CuBe3AlO5 (space group R3m); HSE06; bulk modulus in HSE06 209 GPa; shear modulus in HSE06 120 GPa; Young's modulus in HSE06 303 GPa
intermetallic BaCePd₂ (space group No. 59); r2SCAN; shear modulus 14 GPa; Young's modulus 38 GPa
strontium tantalum oxide (SrTa₂O₆) (space group No. 41); HSE06; energy of formation -3.08 eV/atom
cesium iridium copper phosphide (Cs₂Ir₂Cu₄P₅) (space group No. 139); PBEsol; density 6.91 g/cm³; energy above competing phases 97 meV/atom; states at Fermi level 0.35 per eV per atom
CsAlTe2 (space group I-42d), Be on Al's site; the study of a defect (r2SCAN, against HSE06's band edges, with one trapped carrier's self-interaction removed); defect's formation energy in mid-gap, under the growth that favours it 0.19 eV
CsNi₁₂Be₈CdAs₄ (space group No. 47); r2SCAN; shear modulus 45 GPa; Young's modulus 114 GPa
niobium molybdenum carbide (Nb₇Mo₂C₈) (space group No. 12); r2SCAN; bulk modulus 261 GPa
KHTe₂O₆F₂ (space group No. 1); r2SCAN+rVV10; depth of the self-trapped hole's level 2.34 eV; hole self-trapping energy 1.15 eV
hafnium zirconium oxide (Hf₃ZrO₈) (space group No. 111); r2SCAN (remark: without LO-TO splitting); top optical phonon 730 cm-1
LiSr₄AgAs₂Se₂ (space group No. 59); HSE06; calculated band gap 1.48 eV
RbBa₂Sr₂Ca₂H₅S₄ (space group No. 12); r2SCAN; volume 23.5 Å³/atom
LiGeO₂F (space group No. 12); r2SCAN+rVV10; energy of formation -2.35 eV/atom